Calculated properties

Formula, Space group, Theory, Elastic modulus C44 [GPa], Poisson's ratio from the Hill-averaged bulk and shear moduli, Aggregate compressional wave velocity VP [km/s], Polycrystalline transverse sound velocity [km/s], Elastic-constant Debye temperature TD [K]
ordered Cs0.5Na2.5Bi, P3m1, DFT-LDA, 5.50, 0.276, 2.594, 1.443, 147.6
Ba2CuZn, R3m, MACE-MPA-0 (machine-learned potential), 4.25, 0.265, 2.249, 1.271, 124.6
Sc2HfCu, P4/mmm, PET-OMAD-S (machine-learned potential), 53.06, 0.283, 4.303, 2.367, 292.5
stannite Cu2HgGeTe4, -, DFT (PBEsol), 29.59, 0.326, 3.488, 1.771, 194.7
TiW6, R-3, PET-OMAD-S (machine-learned potential), 98.79, 0.328, 4.776, 2.415, 322.2
VZn3Ga3, R-3m, PET-MAD-S 1.6 (machine-learned potential), 41.89, 0.266, 4.815, 2.719, 360.4
RbLi2SbBr6, R-3, MACE-MPA-0 (machine-learned potential), 5.23, 0.293, 2.739, 1.482, 148.8
Ba2RhPdGa, P4/nmm, DFT (PBEsol), 8.33, 0.306, 2.956, 1.561, 170.1
Sc2Rh3Ga, P-3m1, PET-OMat-S (machine-learned potential), 63.67, 0.306, 5.338, 2.824, 374.8
WMo2Cr, P4mm, PET-OMat-S (machine-learned potential), 94.31, 0.307, 5.800, 3.063, 414.5
BaNbRhAs2, I-4m2, MACE-MPA-0 (machine-learned potential), 26.32, 0.350, 4.111, 1.976, 231.3
La3RhPt2Sn3, P-62m, PET-MAD-S 1.6 (machine-learned potential), 48.42, 0.293, 3.781, 2.045, 236.6